First-principles data

[DFT-r2SCAN] a-InGaZnO₄ at a low density of 5.53 g/cm³, O atom (bonded to 3 In and 1 Zn at 2.10 to 2.29 Å), quenched sample no. 5, free of defects (remark: such values missed their lab check; a learned potential made the glass): C_Q(¹⁷O) = 2.27 MHz, EFG asymmetry parameter η = 0.58